First-principles data

According to harmonic transition-state theory on r²SCAN+rVV10//rev-vdW-DF2, the surface reaction SiCl(ads) → Cl(ads) + Si(ads) on Rh(100) (remark: the same calculation in rev-vdW-DF2 missed its lab check on barriers) has a log10 of the forward rate coefficient in s⁻¹ at 200 °C of 3.9, a log10 of the forward rate coefficient in s⁻¹ at 300 °C of 5.4, a log10 of the forward rate coefficient in s⁻¹ at 400 °C of 6.4 and a lg(k_rev/s⁻¹) at 300 °C, site-normalised, unit coverages of 2.4. According to harmonic transition-state theory on RPBE//rev-vdW-DF2, Ir(C2H5)(CO)3* → Ir(CO)3* + C2H5* on Ir(111) (remark: a ligand is bound by another atom than usual) has a log10 of the forward rate coefficient in s⁻¹ at 300 °C of 1.1 and a log10 of the forward rate coefficient in s⁻¹ at 400 °C of 2.7. According to harmonic transition-state theory on optB88-vdW//rev-vdW-DF2, the dissociation of adsorbed N2H4 into NH2NH* and H* on Ru(10-15) bearing 2.2 trimethylenemethane per nm² (1.35 nm² cell, tmm: trimethylenemethane) (remark: the same calculation in rev-vdW-DF2 missed its lab check on clean surfaces' barriers; the layer rearranges into a lower form than its reference; the layer has a lower arrangement that the search missed; counts from the reactant's rearranged layer; the search may have missed a lower arrangement of the layer) has a log10 of the forward rate coefficient in s⁻¹ at 200 °C of 8.5, a log10 of the forward rate coefficient in s⁻¹ at 300 °C of 9.4, a log10 of the forward rate coefficient in s⁻¹ at 400 °C of 10.0 and a lg(k_rev/s⁻¹) at 300 °C, site-normalised, unit coverages of 4.9. According to harmonic transition-state theory on rev-vdW-DF2, the reaction MoOCl3* → MoOCl2* + Cl* on Mo(110) precovered with 14.3 Al per nm² (1.12 nm² cell) (remark: this method missed its lab check on clean surfaces' barriers; it may split as it lands; may be too fast, as any rise to the separated fragments isn't counted) has a log10 of the forward rate coefficient in s⁻¹ at 200 °C of 11.6, a log10 of the forward rate coefficient in s⁻¹ at 300 °C of 11.8 and a log10 of the forward rate coefficient in s⁻¹ at 400 °C of 12.0.